Simulation summary

Formula	Symmetry	Method	Mean Zn-site bond distance (CN = 12) [Å]
AuZn2	C2/m	DFT (PBEsol)	2.772
ZnLa₂	C2/c	DFT (PBEsol)	3.389
ZnCuAg₄	C2/m	r2SCAN meta-GGA	2.809
ZnPt₅	C2/m	r2SCAN meta-GGA	2.736